Simulation summary

P2Se2O9 (space group Cc) by DFT-r2SCAN (remark: signs depend on the cell's orientation) -> piezoelectric polarisation per unit strain, e31 0.11 C/m², piezoelectric polarisation per unit strain, e32 -1.06 C/m², piezoelectric polarisation per unit strain, e33 0.70 C/m², piezoelectric polarisation per unit strain, e35 -0.54 C/m²
monoclinic PdCaF5 (space group No. 15) by DFT-r2SCAN (remark: has imaginary modes) -> maximum imaginary frequency in the phonon spectrum (given as negative) -24 cm^-1, largest phonon frequency in the Brillouin zone 670 cm^-1, highest zone-center longitudinal optical phonon frequency 670 cm^-1